First-principles data

| formula | space group | system | method | remark | result | experiment |
|---|---|---|---|---|---|---|
| HgZn3Te4 | Pmn21, #31 | Bi_Te (site 1 of 3), 1 in 16 | DFT-r2SCAN | - | lattice parameter along the a axis 8.754 Å; b-axis length 7.626 Å; unit cell dimension c 7.244 Å; avg. dopant–NN distance (4 neighbors) 2.695 Å; atomic volume change ΔΩ/Ω_0 0.334 % | - |
| InGa3N2Sb2 | Cm, #8 | (010) slab, 3.8 Å film | DFT-HSE06 | - | computed minimum vertical band gap 2.605 eV | - |
| Zr2Co2Au | P4/mbm, #127 | - | DFT-r2SCAN | - | volume per atom 16 Å^3/atom | - |
| Sr2Au3Ga6 | P31m, #157 | neutral Vac_Ga (3-fold site), 33-atom cell, from the pure elements | DFT-HSE06 | doubtful: it includes the strain energy of another functional's geometry | formation energy E_f 1.2 eV | - |
| B2CS | I-42d, #122 | (110) slab, 10.2 Å film | DFT-HSE06 | - | computed E_g 1.5 eV | - |
| TaTe2Br2 | C2/m | (110) surface, 11.1 Å film | DFT-r2SCAN | - | average DOS within approximately ±0.2 eV of the Fermi level 0.436 states/eV per atom | - |
| Zn12SbAs7O24 | P1, #1 | - | DFT-r2SCAN | - | enthalpy of formation -1.5 eV atom⁻¹ | - |
| Mo3RuCo2Si3 | P3m1 | (11-20) surface, 5.9 Å film | DFT-r2SCAN | - | electron work function 4.4 eV | - |
| CsSnGaF6 | P1, #1 | neutral Vac_F (site 1 of 6), 27-atom cell | DFT-HSE06 | - | computed widest band gap in the vicinity of the Fermi level 2.019 eV; computed energy gap between occupied and unoccupied states 1.703 eV; cell spin magnetic moment 1 μB | - |
| Cs2TlVF6 | - | (110)-oriented film, about 13 Å thick | DFT-HSE06 | doubtful | computed E_g 2.5 eV | - |
| orthorhombic magnesium germanium nitride | Pna21, #33 | Si_Ge, 1 in 8 | DFT-HSE06 | - | energy of substitution -2.4 eV | - |
| MnIr2Al4 | R-3m, #166 | (0001) slab, 13.4 Å film | DFT-r2SCAN | - | computed E_g 0.0 eV | - |
| rutile MgF2 | P42/mnm | (110) surface, 13.1 Å film | DFT-HSE06 | - | ionisation energy 10.5 eV | - |
| Rb2PuO2Cl4 | C2/m | - | mTASK | - | largest single-site spin moment (m_max) 2.609 μB | - |
| CdInGaO4 | Cm, #8 | N_O (next to 2 Cd, 1 Ga and 1 In), 1 in 16 | r2SCAN+D3(BJ)-ATM | - | cell spin magnetic moment 1 μB; largest single-site spin moment (m_max) 0.638 μB | - |
| TaRh | P2/m, #10 | - | DFT-HSE06 | - | average DOS within approximately ±0.2 eV of the Fermi level 0.735 states/eV per atom | - |
| BaGa2Ge2 | Cmcm, #63 | neutral Ge_i, 30-atom cell | DFT-PBEsol | - | average DOS within approximately ±0.4 eV of the Fermi level 0.256 states/eV per atom | - |
| SrPd2SiAs | I4mm, #107 | - | DFT-HSE06 | - | average DOS within approximately ±0.4 eV of the Fermi level 0.369 states/eV per atom | - |
| Ba4Cd4P4Br3Cl | R3m | - | rev-vdW-DF2 | - | mass density 4.775 g/cm3; mean NN distance 2.884 Å; lattice parameter along the a axis 8.855 Å; unit cell dimension c 21.48 Å; average distance between Cl and its 3 nearest neighbours 3.056 Å; average distance between Br and its 3 nearest neighbours 3.216 Å | - |
| MgCd4Zn3S8 | P3m1, #156 | In_Zn (site 3 of 3), 16.7% In | SCAN+rVV10 | doubtful: the moment doesn't fit the electron count, so bands are partly filled on this k-mesh | computed widest band gap in the vicinity of the Fermi level 0.596 eV; computed energy gap between occupied and unoccupied states 0.000 eV | - |
| KTlI2 | R-3m | Pb substituting for Tl, 1 in 7 | DFT (LDA) | - | energy of substitution 1.8 eV | - |
| Ag4TiSe4 | I-4, #82 | Te_Se, 1 in 20 | M08-SO | - | computed widest band gap in the vicinity of the Fermi level 3.815 eV; computed energy gap between occupied and unoccupied states 3.815 eV | - |
| CaTi2N3 | Immm | (010) surface, 8.3 Å film | DFT (LDA) | - | electron work function 3.0 eV | - |
| Cs2InBr5 | P4/mmm, #123 | - | B3LYP | - | computed E_g 3.2 eV | - |
| Al2Ti2GeO9 | C2/m, #12 | S_O (site 3 of 7), 1 in 18 | DFT (LDA) | - | computed widest band gap in the vicinity of the Fermi level 0.253 eV; computed energy gap between occupied and unoccupied states 0.253 eV | - |
| MgMnAu2 | P4/mmm, #123 | (110) slab, 6.8 Å film | DFT-r2SCAN | - | electron work function 4.2 eV | - |
| Mg2NF | I41/amd, #141 | (001) slab, 5.0 Å film | MS-B86bl | - | surface energy σ 0.8 J/m^2 | - |
| BaSrMgGa2As4 | Cm, #8 | - | SevenNet-0 (machine-learned potential) | - | transverse acoustic velocity v_T in polycrystalline form 1.727 km s⁻¹; elastic Debye temperature θ_D 196.1 K | - |
| Ga3Al4BN8 | Cm, #8 | neutral Ga_Al (site 2 of 3), 32-atom cell | DFT-HSE06 | - | computed widest band gap in the vicinity of the Fermi level 4.176 eV; computed energy gap between occupied and unoccupied states 4.176 eV | - |
| Nb | Im-3m | - | r2SCAN-L | - | computed E_g 0.0 eV | band gap 0 eV (a metal, no gap) |
| FeCoPI | Pmm2 | sheet, 3 layers | DFT (LDA) | doubtful | electron work function 3.2 eV | - |
| TiMnO4 | I-4m2, #119 | - | OFR2 | - | magnetization M 0.5 Bohr magnetons per atom | - |